{"compound": "antipolar o-Hf₀.₅Zr₀.₅O₂ (Pbca) containing 6.25% Al and 6.25% Gd on a cation basis plus compensating V_O on 3.12% of the O sublattice", "system": "fully relaxed, single Hf₁₄Zr₁₄Al₂Gd₂O₆₂ SQS", "method": "HSE06 on r2SCAN+rVV10 geometries", "remark": "not checked against measurements", "energy relative to the polar orthorhombic Pca2_1 phase [meV per formula unit]": -10.5}
{"compound": "Os-Al compound Os₂Al₃", "space_group": "I4/mmm", "system": "isolated [100] wire in vacuum, 1.5 nm in diameter,, longitudinal transport at 300 K, one 40-atom Al₂₄Os₁₆ unit per period", "method": "PBEsol on rescaled r2SCAN geometries", "remark": "not checked against measurements; functionals differ widely on its moments; its moments gain little, and may vanish with more k-points", "ballistic conductance at -0.2 eV relative to the Fermi level [G₀]": 15.2, "ballistic conductance at -0.1 eV relative to the Fermi level [G₀]": 14.1, "ballistic conductance at +0.1 eV relative to the Fermi level [G₀]": 13.7, "ballistic conductance at +0.2 eV relative to the Fermi level [G₀]": 13.6}
{"compound": "ordered In₀.₂₅Al₀.₇₅As", "space_group": "P4̄3m", "system": "Fᵢ defect, ordered alloy, chemical potentials referenced to the elemental phases", "method": "HSE", "remark": "a lower state may be missing; not checked against measurements", "ΔHf (EF = E_VBM + Eg/2) [eV]": -2.90, "lowest-formation-energy charge state at midgap [e]": -1, "ΔEf(q = +1) with the Fermi energy at the VBM [eV]": -2.42, "ΔEf(q = -1) with the Fermi energy at the VBM [eV]": -1.82}
{"compound": "amorphous Si₂N₂O surface bearing 1.7 NH₂, 3.4 OH and 3.4 NH nm⁻²", "system": "C atom (bonded to H and 2 C) of intact adsorbed hexafluoroacetylacetone (enol), surface concentration Γ = 0.85 nm⁻²", "method": "PBEsol ΔSCF on r2SCAN+rVV10 geometries", "remark": "its lab check passed, but had no case like this; one small patch, and a learned potential made the glass; the surface is metastable, as it has a lower form; at best metastable, as a reacted form is lower", "BE(C 1s) relative to E_vac of the surface prior to adsorption (single-line experimental calibration) [eV]": 289.63}
{"compound": "θ-aluminum(III) oxide", "space_group": "C2/m", "system": "V_{Al}-Hᵢ associate, charge -1, spin 1/2, on the Al site with 4 O at a mean 1.77 Å, about Cs symmetry, nucleus: Al with 6 O at 1.87 to 1.97 Å, part of the defect, 3.56 Å from the atom with the most spin", "method": "DD-PBE0 on HSE06 geometries", "remark": "the isotropic part lacks core polarization", "isotropic hyperfine parameter a for ²⁷Al [MHz]": -0.41, "axial part b of the aluminum-27 hyperfine interaction (A∥ = A_iso + 2b) [MHz]": 0.44}
{"compound": "iridium monosilicide", "space_group": "Pnma", "system": "He at a vacancy trap on the Ir sublattice, He coordination: 6 Si + 4 Ir", "method": "r2SCAN+rVV10 on rescaled r2SCAN geometries", "remark": "not checked against measurements", "Eb of interstitial He to the vacancy (no ZPE, Eb > 0 for attraction) [eV]": 1.92, "trapping energy of interstitial helium at the vacancy (positive if trapping is favourable, including r2SCAN zero-point energy) [eV]": 1.96}
{"compound": "gas-phase protolysis SiH(N(CH3)2)3 + CH3OH → Si(N(CH3)2)3(OCH3) + H2", "method": "ωB97X-D3(BJ)", "entropy of reaction at 298 K and 1 bar [J/(mol K)]": -49.2, "change in zero-point energy on reaction [kJ/mol]": -16.2}
{"compound": "HCHO adsorbed on the (111) surface of Rh precovered with 2.5 Me-amd per nm²", "system": "1.57 nm² cell, Me-amd: N,N'-dimethylacetamidinate", "method": "r2SCAN+rVV10//rev-vdW-DF2", "remark": "the same calculation in rev-vdW-DF2 missed its lab check on clean surfaces; the slab's lower magnetic state isn't used", "adsorption energy (negative values indicate binding) [eV]": -1.48}
{"compound": "amorphous In-Zn oxide (In:Zn = 1:2)", "system": "In atom (with a share of the trapped electrons; neighbours O at 2.17, 2.20, 2.23, 2.24 and 2.24 Å; nearest metal Zn at 3.17 Å; 2.1 Å from the defect) at an O vacancy (charge 0; the missing O was bonded to 2 In and 2 Zn; nearest metals Zn at 1.7 Å, In at 2.1 Å, In at 2.1 Å, Zn at 2.7 Å and Zn at 3.3 Å)", "method": "HSE06 on r2SCAN geometries", "remark": "such values missed their lab check, which had only other elements; a learned potential made the glass; it may ionize in a larger cell", "C_Q (e²qQ/h) of ¹¹⁵In [MHz]": -146, "EFG tensor asymmetry": 0.55}
{"compound": "a-In-Zn-O (cation ratio In:Zn = 5:1)", "system": "O atom (bonded to 4 In; 2.58 Å from the defect) at an O vacancy (charge +2; the missing O was bonded to 3 In; nearest metals In at 2.3 Å, In at 2.5 Å, In at 3.2 Å, In at 3.6 Å and In at 3.7 Å)", "method": "HSE06 on r2SCAN geometries", "remark": "such values missed their lab check; a learned potential made the glass; includes a lasting rearrangement of the glass", "¹⁷O C_Q [MHz]": 2.86}
{"compound": "amorphous In-Ga oxide (In:Ga = 2:1)", "system": "O atom (bonded to 3 In and 1 Ga; 2.72 Å from the defect) at an O vacancy (charge +2; the missing O was bonded to 3 In; nearest metals In at 2.2 Å, In at 2.3 Å, In at 2.5 Å, In at 3.4 Å and In at 3.4 Å)", "method": "r²SCAN", "remark": "not checked against measurements; a learned potential made the glass; without the cell's charged background, about 0.2 eV higher per unit of positive charge; with the core hole its sign may differ", "initial-state O 1s core-level shift (CLS) from the mean O binding energy in the defect-free film [eV]": 0.39, "defect-induced initial-state shift in the O 1s binding energy of the same atom [eV]": 0.36}
{"compound": "low-density amorphous structure of InGaZnO₄ at 5.53 grams per cubic centimetre", "system": "In atom (neighbours O at 2.08, 2.09, 2.17, 2.18 and 2.23 Å; nearest metal Ga at 2.96 Å; 4.73 Å from the defect) at an O vacancy with one H 3.2 Å away (charge 0; as H on metal; the missing O was bonded to 3 In and 1 Ga; the metals nearest to the vacant site are In at 1.9 Å, Zn at 2.1 Å, In at 2.3 Å, Ga at 3.0 Å and Ga at 3.5 Å)", "method": "HSE06 on r2SCAN geometries", "remark": "not checked against measurements; a learned potential made the glass; this method's Ga and In couplings were 30 to 70% too small in two measured radicals; the isotropic part lacks core polarization; this form is never the stable one in HSE06", "isotropic hyperfine interaction with the indium-115 nucleus [MHz]": 126, "weakest principal hyperfine coupling to the indium-115 nucleus [MHz]": 123, "¹¹⁵In hyperfine coupling tensor principal component (intermediate in magnitude) [MHz]": 124, "¹¹⁵In hyperfine interaction along the principal axis of strongest coupling [MHz]": 130}
{"compound": "amorphous Si3N4 with 4.3 NH2 and 4.3 NH per nm²", "system": "band of the Si-N stretch of NH2 bonded to Si (mixed with the motion of the slab's own bonds; the higher in wavenumber of 2 such; 4 modes per cell) at the reacting site before the step N-H* + SiMe3(NMe2) → N-SiMe3* + HNMe2, 1.2 nm² cell", "method": "rev-vdW-DF2", "remark": "not checked against measurements; one small patch, and a learned potential made the glass", "out-of-plane IR intensity per cell [km/mol]": 54}
{"compound": "individual Pd adatom at the Ir(111) B-step with triangular microfacets", "method": "transition-state theory on PBEsol with r2SCAN+rVV10's prefactor", "remark": "the same calculation in r2SCAN+rVV10 missed its lab check on barriers", "k_terrace per path for hopping (T = 25 °C) [s⁻¹]": 4.9e+08, "k_terrace per path for hopping (T = 100 °C) [s⁻¹]": 2.6e+09, "k_terrace per path for hopping (T = 250 °C) [s⁻¹]": 1.7e+10, "k_terrace per path for hopping (T = 400 °C) [s⁻¹]": 4.9e+10}
{"compound": "reactant complex of the gas-phase reaction Zr(N(CH3)2)4 + C6H5OH → Zr(OC6H5)(N(CH3)2)3 + HN(CH3)2", "system": "singlet; second reactant: a molecular model of a phenolic hydroxyl; surface modeled: an oxidised carbon mask, or a resist", "method": "ωB97X-D3(BJ)", "Zr-N internuclear distance for the bond broken in going from reactants to products [Å]": 2.12, "bond order (Mayer) of the Zr–N bond broken on going from reactants to products": 0.68, "H-O internuclear distance for the bond broken in going from reactants to products [Å]": 1.00, "bond order (Mayer) of the H–O bond broken on going from reactants to products": 0.87, "Zr–O distance (bond formed in the reaction) [Å]": 3.48, "Zr-O Mayer bond order (bond formed by the reaction)": 0.09}
{"compound": "clean NiSi(010) (Pnma setting, b the shortest axis)", "system": "surface Si atom (bonded to 4 Ni and Si, and to C of the adsorbate; 0.1 Å above the adsorbate-free surface's top heavy atom) beside adsorbed MgCp2 (with a ligand detached from its metal), surface concentration Γ = 0.89 nm⁻²", "method": "r2SCAN+rVV10", "remark": "the thin slab distorts; the surface is metastable, as it has a lower form; partly dissociated, with a bond stretched by over 18%; at best metastable, as a reacted form is lower", "shortest Si–Ni bond length [Å]": 2.29, "longest Si-Ni bond distance [Å]": 2.43, "internuclear distance of the silicon-silicon bond [Å]": 2.52, "bond length between surface Si and adsorbate C [Å]": 2.00}
{"compound": "gas-phase abstraction Ti(N(CH3)2)2Cl2 + CH3 → Ti(N(CH3)2)2Cl + CH3Cl", "method": "r2SCAN-D4//ωB97X-D3(BJ)", "remark": "the same calculation in ωB97M-V missed its lab check on activation energies; the saddle lies below the separated products", "activation enthalpy ΔH‡ at 298 K for the doublet pathway from isolated reactants [kJ/mol]": 66.1}
{"compound": "homogeneous gas reaction in which NiCl₂ and SiH(CH₃)₃ swap ligands to yield NiHCl and SiCl(CH₃)₃", "method": "PW6B95-D3(BJ)//ωB97X-D3(BJ)", "remark": "not checked against measurements; the saddle lies below the separated products", "enthalpic barrier at 298 K from infinitely separated reactants along the triplet reaction path [kJ/mol]": 29.5}
{"compound": "As substituting for Si at the coincidence interface of Si-terminated NiSi2(111) with Si-terminated 3C-SiC(111)", "system": "substituting on the most open Si site, one solute atom per 1.13 nm², matched at 9:13 surface cells, rotated by 13.9°, SiC strained by 2.9% and 2.9%", "method": "r²SCAN", "remark": "not checked against measurements; an idealized interface, with no sites tried inside the SiC", "segregation energy relative to a substitutional site in bulk NiSi₂ (negative = favorable segregation) [eV]": -0.67}
{"compound": "hafnon (hafnium(IV) silicate)", "system": "Ti_{Hf}-V_{O} associate, lowest formation energy configuration for each q", "method": "HSE", "remark": "not checked against measurements", "(+/0) thermodynamic transition level above the valence band edge [eV]": 3.83, "pressure coefficient of the (+1/0) charge transition level with respect to the valence band edge [meV/GPa]": -61, "pressure coefficient of EC − ε(+1/0) [meV/GPa]": 86}
{"compound": "clean (100) facet of TiN", "system": "ordered monolayer of the thiol C12H23F3S (R-SH → RS* + ½ H2, R = 12,12,12-trifluorododecyl), 2-molecule cell, 3.2 molecules/nm²", "method": "BEEF-vdW on rev-vdW-DF2 geometries", "remark": "not checked against measurements", "reaction energy per molecule relative to the uncoated surface and gas-phase molecules (negative = favorable) [eV]": -1.68, "work function of the bare surface [eV]": 3.14}
{"compound": "gaseous HfCl3(NHMe)", "system": "name: trichloro(methylamido)hafnium", "method": "G0W0@ωB97X-D3(BJ)//ωB97X-D3(BJ)", "remark": "not checked against measurements", "negative of the energy of occupied level 1 relative to vacuum, counted from the highest, degenerate levels grouped [eV]": 10.0, "negative of the energy of occupied level 2 relative to vacuum, counted from the highest, degenerate levels grouped [eV]": 11.7, "negative of the energy of occupied level 3 relative to vacuum, counted from the highest, degenerate levels grouped [eV]": 12.0, "negative of the energy of occupied level 4 relative to vacuum, counted from the highest, degenerate levels grouped [eV]": 12.3, "negative of the energy of occupied level 5 relative to vacuum, counted from the highest, degenerate levels grouped [eV]": 12.5, "negative of the energy of occupied level 6 relative to vacuum, counted from the highest, degenerate levels grouped [eV]": 13.0}
{"compound": "aluminium nitride", "system": "Ge_{Al}-V_{N} associate, N↑ − N↓ equivalent to 1 μB at q = -1 and 0 μB at q = -2, higher-lying local minimum at q = -1", "method": "HISS", "remark": "one charge is never the lowest (negative U); such values missed their lab check", "PL band width W(0 K) for electron capture by the -1 state [eV]": 0.50, "photoluminescence linewidth at 0 K for recombination of a valence-band hole with the defect in charge state -2 [eV]": 0.47}
{"compound": "GaN (101̄0) bearing one OH on every topmost Ga atom and one H on every topmost N atom", "system": "recoil ejection of Ga(OH) from the surface, single trajectory, recoil energy 12.06 eV, whole Ga(OH) group kicked along the outward surface normal, 3 Ga–N bonds to the surface, group's Ga atom 2.15 Å below the topmost atom, 0.99 nm² cell, 0 K", "method": "r2SCAN molecular dynamics", "restoring force on Ga(OH) at 139.3 fs [eV/Å]": -0.18}
{"compound": "the gas-phase protolysis AlH2(CH3) + H2 → AlH3 + CH4", "method": "transition-state theory with Eckart tunneling on ωB97M-V//ωB97X-D3(BJ)", "remark": "this method missed its lab check on rates", "log10 of the bimolecular rate constant in cm³/(molecule·s) at 100 °C (high-pressure limit)": -27.6, "log10 of the bimolecular rate constant in cm³/(molecule·s) at 200 °C (high-pressure limit)": -24.5, "log10 of the bimolecular rate constant in cm³/(molecule·s) at 300 °C (high-pressure limit)": -22.4, "log10 of the bimolecular rate constant in cm³/(molecule·s) at 400 °C (high-pressure limit)": -20.9}
{"compound": "interstitial F atom in the vicinity of the a-HfO₂/a-InGaZn₄O₇ interface", "system": "1.9 Å into the amorphous HfO2 from interface 1, bonded to 3 Hf at charge +1, bonded to 4 Hf at charge -1, Fermi level at the VBM of amorphous InGaZn4O7, against F2 molecules", "method": "r²SCAN", "remark": "one site in one model; not checked against measurements", "E_f (q = -1) [eV]": -1.41}
{"compound": "C", "space_group": "Fd-3m", "system": "Re on C's site, charge 0, spin 1/2, about D2d symmetry, nucleus: C with 4 C at 1.52 to 1.54 Å, 5.06 Å from the atom with the most spin, mean of 4 alike", "method": "r2SCAN on HSE06 geometries", "remark": "in a test radical the isotropic part was over 25% off the all-electron value", "isotropic ¹³C hyperfine coupling constant [MHz]": 2.79, "b(¹³C) (where A∥ = a + 2b) [MHz]": 0.25}
{"compound": "ordered Hf₀.₅Zr₀.₅O₂", "space_group": "Pc", "system": "Ta_{Hf}-Hᵢ associate, N↑ − N↓ equivalent to 0 μB at q = 0 and 1 μB at q = -1, higher-lying local minimum at q = -1", "method": "DD-r2SCAN", "remark": "such values missed their lab check", "E(q = 0, Req of q = -1) − E(q = 0, Req of q = 0) [eV]": 0.93, "Huang–Rhys factor for lattice relaxation after the charge-state change -1 → 0, evaluated in charge state 0": 16, "ħω_eff, charge state q = 0, along the 0/-1 configuration coordinate [meV]": 49, "E(q = -1, Req of q = 0) − E(q = -1, Req of q = -1) [eV]": 0.89, "Huang–Rhys factor for lattice relaxation after the charge-state change 0 → -1, evaluated in charge state -1": 16, "ħω_eff, charge state q = -1, along the 0/-1 configuration coordinate [meV]": 48}
{"compound": "In-Ga-Zn oxide (amorphous, 1:3:2 metal atomic ratio)", "system": "Ga atom (bonded to 4 O; to 5 O without the defect; 2.34 Å from the defect) at an O vacancy (charge +2; the missing O was bonded to 3 Ga and 1 Zn; nearest metals Ga at 2.1 Å, Ga at 2.3 Å, Ga at 2.3 Å, Zn at 2.4 Å and Ga at 3.0 Å)", "method": "LAK on r2SCAN geometries", "remark": "such values missed their lab check; a learned potential made the glass; the sign means little, as η is near 1", "C_Q(⁷¹Ga) [MHz]": 18.3}
{"compound": "lead(II) zirconate", "space_group": "Pbam", "system": "Ge_{Zr} defect, atoms exchanged with reservoirs of the pure elements", "method": "HSE", "remark": "a hybrid suits this metal reservoir poorly; not checked against measurements", "ΔHf (EF = E_VBM + Eg/2) [eV]": 6.12, "lowest-formation-energy charge state at midgap [e]": 0.00, "ΔEf(q = +4) with the Fermi energy at the VBM [eV]": 4.46, "ΔEf(q = +3) with the Fermi energy at the VBM [eV]": 4.69, "ΔEf(q = 0) with the Fermi energy at the VBM [eV]": 6.12, "ΔEf(q = -2) with the Fermi energy at the VBM [eV]": 12.57}
{"compound": "aluminium", "space_group": "Fm3̄m", "system": "substitutional Cr on the Al site at the 1/2⟨110⟩ 60° dislocation, b = 1/2⟨110⟩, ξ ∥ ⟨110⟩, (111) glide plane, defect repeated periodically every 8.5 Å along the line", "method": "RPBE on PBEsol geometries", "remark": "the same calculation in r2SCAN missed its lab check", "dislocation binding energy Eb (Eb > 0 means attraction) [eV]": 0.10}
{"compound": "single Ni adatom on monolayer h-BN", "method": "r2SCAN+rVV10", "remark": "this method missed its lab check on metal adatoms", "adatom adsorption energy E_ads (gas-phase atom as zero, negative if bound) [eV]": -0.656}